Simulation summary

Calculations on S_O in zircon (O4SiZr) with r²SCAN with HSE06 band edges (remark: an unsure finite-size correction; the host's gap may be too narrow) yield an ε(4+/2+) − Ev of 1.35 eV and an Ec − ε(4+/2+) of 5.09 eV.